With PET-OMat-S (machine-learned potential), we obtain for GaAlNP [P3m1] (+1.2% uniaxial strain along [11-20]) a lowest Γ-point phonon frequency excluding acoustic modes (imaginary reported as negative) of 108.5 cm⁻¹.

Calculations on HfO2 [P42/nmc] with DFT (PBE) yield a lowest Γ-point phonon frequency excluding acoustic modes (imaginary reported as negative) of 54.71 cm⁻¹, a one-third of the trace of the high-frequency dielectric tensor of 4.926, a long-wavelength refractive index n∞ averaged over polarisation directions of 2.219 and a signed birefringence (nε − nω) of -0.111. Experimentally, HfO2 (phase not stated) has an electronic permittivity of 4 (from refractive index squared) and a refractive index of 1.95 (infrared).